Computed values

Calculations on Si3B22C4 (Cm) with HSE06 yield a calculated band gap of 2.99 eV.

With PBEsol, we obtain for KNiCoSe2 (I-4m2) a calculated band gap of 0.00 eV.

With r2SCAN+rVV10, we obtain for Zn2SiO3Se (Pbcm) a calculated band gap of 2.66 eV.

Calculations on La2GeTe4 (Pbam) with r2SCAN+rVV10 yield a calculated band gap of 0.43 eV.

Calculations on La2MgGeO6 (P-1) with HSE06 yield a calculated band gap of 5.25 eV.

Calculations on CaY2Te4 (P2/m) with HSE06 yield a calculated band gap of 1.22 eV.

Calculations on CoGaNbS4 (Pc) with r2SCAN+rVV10 yield a calculated band gap of 0.89 eV.

With r2SCAN+rVV10, we obtain for ZnGa(CN2)N (P-42_1m) a calculated band gap of 2.75 eV.